Computed values

- tetragonal zinc manganese aluminum selenide ZnMnAl4Se8 [P-4, No. 81]: r²SCAN+rVV10 and HSE06 highest LO frequency of the IR-active modes 402 cm-1
- orthorhombic Mg7SiN6 [Ibam, No. 72]: r2SCAN highest LO frequency of the IR-active modes 921 cm-1
- triclinic MnGa2TeSe3 [P1, No. 1]: r²SCAN+rVV10 and PBEsol+U highest LO frequency of the IR-active modes 264 cm-1
- monoclinic caesium lithium sulphate: r2SCAN highest LO frequency of the IR-active modes 1216 cm-1
- tetragonal barium neodymium copper oxide BaNd2CuO5 [P4/mbm, No. 127]: r²SCAN and HSE06 highest LO frequency of the IR-active modes 652 cm-1
- tetragonal Ga2SiSe [I-42d, No. 122]: r2SCAN highest LO frequency of the IR-active modes 416 cm-1
- triclinic Ba2As6O11 [P1, No. 1]: r2SCAN highest LO frequency of the IR-active modes 852 cm-1
- orthorhombic gallium orthoniobate (GaNbO4) [Pnc2, No. 30]: r2SCAN highest LO frequency of the IR-active modes 851 cm-1
- monoclinic calcium manganese titanium oxide Ca2MnTiO6 [P21/c, No. 14]: r²SCAN+U and HSE06 highest LO frequency of the IR-active modes 801 cm-1
- monoclinic LaNiTeO6 [C2, No. 5]: r²SCAN+U and HSE06 highest LO frequency of the IR-active modes 741 cm-1
- rhombohedral sodium calcium tantalum oxide Na2Ca3Ta2O9 [R32, No. 155]: r2SCAN highest LO frequency of the IR-active modes 827 cm-1
- monoclinic cadmium beryllium selenide CdBeSe2 [Cm, No. 8]: r2SCAN highest LO frequency of the IR-active modes 516 cm-1
- monoclinic barium indium arsenide BaIn2As2 [P2/m, No. 10]: r²SCAN and r²SCAN+rVV10 highest LO frequency of the IR-active modes 215 cm-1
- rhombohedral thulium uranium oxide Tm6UO12 [R-3, No. 148]: r2SCAN highest LO frequency of the IR-active modes 675 cm-1
- tetragonal copper gallium tin sulfide CuGaSnS4 [I-4, No. 82]: r2SCAN highest LO frequency of the IR-active modes 375 cm-1
- cubic magnesium chromium selenide MgCr2Se4 [Fd-3m, No. 227]: r²SCAN and HSE06 highest LO frequency of the IR-active modes 316 cm-1
- tetradymite (Bi2Te2S): r²SCAN and r²SCAN+rVV10 highest LO frequency of the IR-active modes 228 cm-1
- hexagonal nickel(IV) oxide (NiO2) [P63mc, No. 186]: r²SCAN+U and r²SCAN+U+rVV10 highest LO frequency of the IR-active modes 698 cm-1
- Gd3CuO6 [P-1]: r²SCAN and HSE06 highest LO frequency of the IR-active modes 677 cm-1
- orthorhombic strontium calcium tungsten nitride SrCa2WN4 [Pmn21, No. 31]: r2SCAN highest LO frequency of the IR-active modes 894 cm-1
- tetragonal silver magnesium tin selenide Ag2MgSnSe4 [I-42m, No. 121]: r²SCAN and r²SCAN+rVV10 highest LO frequency of the IR-active modes 296 cm-1
- rhombohedral RbSn2(PO4)3 [R-3, No. 148]: r2SCAN highest LO frequency of the IR-active modes 1223 cm-1
- Rb2PtSe2 [Immm]: r²SCAN and r²SCAN+rVV10 highest LO frequency of the IR-active modes 230 cm-1
- La2CuAlS5 [Cmc21]: r2SCAN highest LO frequency of the IR-active modes 443 cm-1
- orthorhombic TaI2Cl2 [Immm, No. 71]: r²SCAN and r²SCAN+rVV10 highest LO frequency of the IR-active modes 382 cm-1
- α-Hg3S2Cl2 [I213, No. 199]: r²SCAN and r²SCAN+rVV10 highest LO frequency of the IR-active modes 321 cm-1
- Ba5Ru2O10 [C2221]: r²SCAN and HSE06 highest LO frequency of the IR-active modes 741 cm-1
- SrBON [P21/c]: r2SCAN highest LO frequency of the IR-active modes 1345 cm-1
- orthorhombic Ag2MnGeSe4 [Pmn21, No. 31]: r²SCAN+rVV10 and PBEsol+U highest LO frequency of the IR-active modes 287 cm-1
- monoclinic Y2O3 [C2/m]: r2SCAN highest LO frequency of the IR-active modes 644 cm-1
- orthorhombic SiOF2 [Pbcm, No. 57]: r²SCAN and r²SCAN+rVV10 highest LO frequency of the IR-active modes 1290 cm-1
- orthorhombic niobium dioxide fluoride (NbO2F) [Ima2, No. 46]: r2SCAN highest LO frequency of the IR-active modes 1035 cm-1